Computed values

Sb2SeTe2, point defect S_Se in a sheet, 1 in 7 by GGA-PBEsol (remark: doubtful) => valence band maximum below the vacuum level 5.07 eV